* *SiHCl2 → *SiHCl + *Cl over Ni(111): rev-vdW-DF2 Si–Cl distance in the transition state, breaking bond 2.37 Å, ν_imag of the transition state (magnitude, slab frozen) 68 1/cm, total net Bader charge of the adsorbed species in the TS geometry -0.06 e, change in forward activation energy on including zero-point energy -0.01 eV
* non-crystalline In–Ga–Zn oxide with [In]:[Ga]:[Zn] = 1:1:2, Zn atom (bonded to 4 O; 2.60 Å from the defect) at interstitial H (charge +1; as a hydroxyl; nearest metals Zn at 2.3 Å, Zn at 2.6 Å, Zn at 2.6 Å, In at 2.7 Å and In at 2.8 Å): r²SCAN (remark: not checked against measurements; a learned potential made the glass; without the cell's charged background, about 0.2 eV higher per unit of positive charge; with the core hole its sign may differ) Zn 1s binding energy shift without final-state effects, relative to the Zn average in the defect-free film 0.17 eV, initial-state Zn 1s core-level binding energy shift relative to the same atom in the defect-free structure -0.05 eV
* NH3* + Br* → NH2* + HBr* over the Al-terminated γ-TiAl (110) surface: harmonic transition-state theory on r2SCAN+rVV10//rev-vdW-DF2 (remark: the same calculation in rev-vdW-DF2 missed its lab check on barriers; the slab's lower magnetic state isn't used) log10(k_rev/s⁻¹) at 300 °C, per site at unit coverages 8.2
* (101) surface of α-cristobalite SiO2 with Si-CH3 groups at a coverage of 4.9 nm⁻², O atom (in CO2; bonded to C) of reacted CO2 (turned into C2H3O2 (with CH3 from the slab, on Si)), adsorption density 0.61 nm⁻²: PBEsol ΔSCF on r2SCAN+rVV10 geometries (remark: its lab check passed, but had no case like this; other products may be lower) O 1s binding energy (referenced to the vacuum level of the adsorbate-free surface, calibrated to one measured line) 537.02 eV, O 1s binding energy shift relative to the substrate peak 0.22 eV